{"formula": "CaTi5O11", "sg": "Pnma", "xc": "r2SCAN+U", "computed direct band gap [eV]": 3.37}